We ran r²SCAN on CoIr3Ge2 (space group P-6m2) (at 2 GPa) and found that its lattice parameter a is 4.150 angstrom, its cell parameter along the c axis is 5.472 angstrom, its mass density is 15.88 g/cm³, its mean nearest-neighbor separation is 2.476 angstrom, its minimum first-shell distance around Ge is 2.396 angstrom and its longest Ge–neighbour distance in the first coordination sphere is 2.396 angstrom.
When the Nb-Co-Ir-Pd compound Nb2CoIrPd8 (space group P-4m2, #115) is calculated with r²SCAN (remark: doubtful), the electronic DOS in a window of about ±0.4 eV centered on the Fermi energy is 0.676 states/eV per atom and the spin polarization P close to the Fermi level is -8.79 %.
We ran optB88-vdW on Ti2MnIr2PdAl2 (space group P-4m2) (+0.8% biaxial strain in the (001) plane) and found that its electronic DOS in a window of about ±0.2 eV centered on the Fermi energy is 0.346 states/eV per atom.
When KTlCl4 (potassium thallium chloride) (space group I41/a, #88) (+4.5% biaxial strain in the (100) plane) is calculated with PET-MAD-S 1.6 (machine-learned potential), the strain energy is 5.687 meV atom⁻¹ and the mean in-plane normal stress in the tension-positive convention is 0.630 GPa.
When C6H6In2Br2Se4 (space group P-1, #2) (at 1 GPa) is calculated with r2SCAN+D4 (remark: doubtful), the orientationally averaged effective hole mass (harmonic average) is 2.809 m_0.
We ran r²SCAN on Sr2ScRuO6 (strontium scandium ruthenium oxide) (space group Fm-3m, #225) (remark: not the ground state) and found that its average volume per atom is 12.8 A^3/atom.
We ran PBEsol on Pb3Ge2Sn (space group I-4m2) (-0.75% biaxial strain in the (001) plane) and found that its electronic DOS in a window of about ±0.2 eV centered on the Fermi energy is 0.263 states/eV per atom, its strain energy is 0.427 meV atom⁻¹ and its mean in-plane normal stress in the tension-positive convention is -0.274 GPa.
We ran LAK on the Mo-Ir compound Mo3Ir2 (space group P4/mmm, #123) and found that its electronic DOS in a window of about ±0.2 eV centered on the Fermi energy is 0.444 states/eV per atom.
We ran r²SCAN on Ni3Ru2CoGeSi5 (space group P4mm, #99) and found that its average volume per atom is 12.2 A^3/atom.
We ran PBEsol on NiCo2HfO6 (nickel cobalt hafnium oxide) (space group R3, #146) (+2.4% biaxial strain in the (0001) plane) and found that its lattice strain Δd/d0 of the (0001) planes is -3.312 %.
We ran SevenNet-0 (machine-learned potential) on PbWO4 (lead tungsten oxide) (space group I41/amd, #141) (remark: without LO-TO splitting) and found that its highest phonon wavenumber at q = 0 (without LO–TO splitting) is 895 1/cm. Experimentally, PbWO4 (scheelite, I41/a) has a highest zone-centre phonon of 905 cm⁻¹ (single crystal, Raman, Ag mode).
When hexagonal FeGe (space group P6/mmm) (+2.4% uniaxial strain along [11-20], other dimensions held) is calculated with AM05, the magnetization M is 0.63 μ_B/atom. As measured, unstrained FeGe (B20, P213) has a saturation moment per atom of 0.5 μB (bulk, field-saturated helimagnet).